DFT results

Cr4CoGaS8 in F-43m, P substituting for S (next to 1 Co and 3 Cr), 1 in 32 by r2SCAN meta-GGA -> a-axis length 9.965 Å, average nearest-neighbor distance at the 4-coordinate dopant site 2.350 Å, volume change per atom 0.887 %
alpha-cobalt metal in P6_3/mmc, no. 194 by r2SCAN meta-GGA -> a-axis length 2.466 Å, c 4.016 Å [expt.: a = 2.51 Å (hcp, 298 K)]
RbVP2S7 in C2, no. 5, bromine-on-sulfur substitution (Br_S) (site 2 of 4), 1 in 28 by r2SCAN meta-GGA -> a-axis length 8.659 Å, b 9.800 Å, c 6.595 Å, ⟨d_NN⟩ at the dopant site 2.352 Å, volume change per atom 1.440 %
Zr2Ti3CrN6 in P-1, Pb substituting for Zr, 1 in 4 by r2SCAN meta-GGA -> a-axis length 3.116 Å, b 5.401 Å, c 8.198 Å, average nearest-neighbor distance at the 6-coordinate dopant site 2.405 Å, volume change per atom 3.686 %